HSE predicts that Cu3AgZn2Sn2S8 (P1) (remark: doubtful: it includes the strain energy of another functional's geometry) has a ΔH_mix relative to Cu₂ZnSnS₄ (Pmc21) and Ag₂ZnSnS₄ (Pmc21) of 5.534 meV per atom.